the aqueous conversion of [Ge(C2H5NO2)(OH)(H2O)]⁺ (trigonal pyramidal, singlet, ligand bound by 1 carboxyl O, protonated at amine N) to [Ge(C2H4NO2)(H2O)2]⁺ (seesaw, singlet, ligand bound by 1 amine N and 1 carboxyl O), balanced by liquid water; ligand, in any protonation state: glycinate by r2SCAN-D4/SMD//B3LYP-D4 with no outer waters (remark: not checked against measurements) → standard Gibbs energy difference (products − reactants) at 25 °C 13.0 kJ mol⁻¹
aqueous conversion of [Cu(C10H8N2)(H2O)2]⁺ (tetrahedral, singlet, ligand bound by 2 ring N) to [Cu(C10H8N2)(H2O)]⁺ (T-shaped, singlet, ligand bound by 2 ring N), balanced by liquid water; ligand, in any protonation state: 2,2′-bipyridine by ωB97M-V/SMD//B3LYP-D4 with 12 explicit outer waters and a learned potential's vibrations (remark: not checked against measurements; unsure by about 10 kJ/mol) → standard Gibbs energy difference (products − reactants) at 25 °C 24.0 kJ mol⁻¹
the aqueous conversion of [Fe(H3SiO4)(OH)(H2O)4] (octahedral, quintet, ligand bound by 1 O, protonated at O ×3) to [Fe(H3SiO4)(OH)(H2O)3] (square pyramidal, quintet, ligand bound by 1 O, protonated at O ×3), balanced by liquid water; ligand, in any protonation state: silicate by r2SCAN-D4/SMD//B3LYP-D4 with no outer waters (remark: not checked against measurements) → standard Gibbs energy difference (products − reactants) at 25 °C -5.3 kJ mol⁻¹
aqueous conversion of [VO(C2H3O2)(H2O)4]⁺ (distorted octahedral, doublet, ligand bound by 1 carboxyl O) to [VO(C2H3O2)(H2O)3]⁺ (square pyramidal, doublet, ligand bound by 1 carboxyl O), balanced by liquid water; ligand, in any protonation state: acetate by LC-ωPBE-D3(BJ)/SMD//B3LYP-D4 with no outer waters (remark: not checked against measurements) → standard Gibbs energy difference (products − reactants) at 25 °C 3.9 kJ mol⁻¹
aqueous conversion of [Ge(HPO4)(H2PO4)(OH)3(H2O)]²⁻ (octahedral, singlet, ligand bound by 2 phosphoryl O, protonated at phosphoryl O ×3) to [Ge(HPO4)(H2PO4)(OH)3]²⁻ (trigonal bipyramidal, singlet, ligand bound by 2 phosphoryl O, protonated at phosphoryl O ×3), balanced by liquid water; ligand, in any protonation state: phosphate by r2SCAN-D4/SMD//B3LYP-D4 with no outer waters (remark: not checked against measurements) → standard Gibbs energy difference (products − reactants) at 25 °C -3.7 kJ mol⁻¹
aqueous conversion of [Zn(C6H6NO6)(H2O)2]⁻ (distorted octahedral, singlet, ligand bound by 1 amine N and 3 carboxyl O) to [Zn(C6H6NO6)(H2O)]⁻ (trigonal bipyramidal, singlet, ligand bound by 1 amine N and 3 carboxyl O), balanced by liquid water; ligand, in any protonation state: nitrilotriacetate by r2SCAN-D4/SMD//B3LYP-D4 with no outer waters (remark: not checked against measurements) → standard Gibbs energy difference (products − reactants) at 25 °C -9.3 kJ mol⁻¹
aqueous conversion of [TiO(C9H7NO)(H2O)4]²⁺ (distorted octahedral, singlet, ligand bound by 1 phenolic O, protonated at ring N) to [Ti(C9H7NO)(OH)2(H2O)3]²⁺ (octahedral, singlet, ligand bound by 1 phenolic O, protonated at ring N), balanced by liquid water; ligand, in any protonation state: 8-hydroxyquinolinate by r2SCAN-D4/SMD//B3LYP-D4 with no outer waters (remark: not checked against measurements) → standard Gibbs energy difference (products − reactants) at 25 °C -16.9 kJ mol⁻¹
aqueous conversion of [Sn(C6H5O2)(H2O)2]⁺ (distorted seesaw, singlet, ligand bound by 1 phenolic O and 1 phenolic OH, protonated at coordinated phenolic O) to [Sn(C6H5O2)(H2O)]⁺ (trigonal pyramidal, singlet, ligand bound by 1 phenolic O and 1 phenolic OH, protonated at coordinated phenolic O), balanced by liquid water; ligand, in any protonation state: catecholate by r2SCAN-D4/SMD//B3LYP-D4 with no outer waters (remark: not checked against measurements) → standard Gibbs energy difference (products − reactants) at 25 °C 16.5 kJ mol⁻¹
the aqueous conversion of [Hf(HPO4)(H2PO4)(OH)3(H2O)]²⁻ (distorted octahedral, singlet, ligand bound by 2 phosphoryl O, protonated at phosphoryl O ×3) to [Hf(HPO4)2(OH)2]²⁻ (octahedral, singlet, ligand bound by 4 phosphoryl O, protonated at phosphoryl O ×2), balanced by liquid water; ligand, in any protonation state: phosphate by PBE0-D3(BJ)/SMD//B3LYP-D4 with no outer waters (remark: not checked against measurements) → standard Gibbs energy difference (products − reactants) at 25 °C 1.4 kJ mol⁻¹
aqueous conversion of [Cd(H3SiO4)(OH)(H2O)4] (distorted octahedral, singlet, ligand bound by 1 O, protonated at O ×3) to [Cd(H3SiO4)(OH)(H2O)3] (trigonal bipyramidal, singlet, ligand bound by 1 O, protonated at O ×3), balanced by liquid water; ligand, in any protonation state: silicate by r2SCAN-D4/SMD//B3LYP-D4 with no outer waters (remark: not checked against measurements) → standard Gibbs energy difference (products − reactants) at 25 °C 0.9 kJ mol⁻¹
the aqueous conversion of [Cu(C2H6O2)(H2O)2]⁺ (distorted T-shaped, singlet, ligand bound by 1 alcohol OH, protonated at alcohol O and coordinated alcohol O) to [Cu(C2H6O2)(H2O)3]⁺ (tetrahedral, singlet, ligand bound by 1 alcohol OH, protonated at alcohol O and coordinated alcohol O), balanced by liquid water; ligand, in any protonation state: ethylene glycol by LC-ωPBE-D3(BJ)/SMD//B3LYP-D4 with no outer waters (remark: not checked against measurements) → standard Gibbs energy difference (products − reactants) at 25 °C 12.9 kJ mol⁻¹
aqueous conversion of [Ce(C4H4O6)(OH)(H2O)4]⁺ (dodecahedral, singlet, ligand bound by 1 alcohol OH and 2 carboxyl O, protonated at alcohol O and coordinated alcohol O) to [Ce(C4H4O6)(OH)(H2O)5]⁺ (dodecahedral, singlet, ligand bound by 1 alcohol O and 1 carboxyl O, protonated at alcohol O and carboxyl O), balanced by liquid water; ligand, in any protonation state: L-tartrate by PBE0-D3(BJ)/SMD//B3LYP-D4 with no outer waters (remark: not checked against measurements) → standard Gibbs energy difference (products − reactants) at 25 °C 11.7 kJ mol⁻¹